rhombohedral K₂RhInH₆ (No. 160) was studied in HSE06, where its energy of formation equals -0.21 eV per atom.

orthorhombic MgHgCd (No. 62) was studied in r²SCAN, where its energy of formation equals -0.12 eV per atom.

Within r²SCAN, cubic PaON (No. 216) is found to have a net moment of 0.00 μB per atom.

Within HSE06, rhombohedral CaHgO₂ (No. 166) is found to have a calculated band gap of 3.84 eV.

Within r²SCAN+rVV10, monoclinic Li₂TiS₃ (No. 12) is found to have a density of 2.70 g/cm³, an energy above competing phases of -40 meV/atom and a cohesive energy of 4.46 eV/atom.

monoclinic ZrO₂ (No. 11) was studied in r²SCAN, where its energy of formation equals -3.72 eV per atom. In the lab, ZrO2 (phase not stated) shows a formation enthalpy of -1080 kJ/mol (298 K).

Within r²SCAN, ThAu2Al2 (I4/mmm) is found to have a volume of 20.4 Å³ per atom.

trigonal Hf₃ZrSn₂C₂ (No. 156) was studied in r²SCAN, where its density equals 10.53 g/cm³, its energy above competing phases equals 14 meV/atom, its cohesive energy equals 6.66 eV/atom and its states at Fermi level equals 0.37 per eV per atom.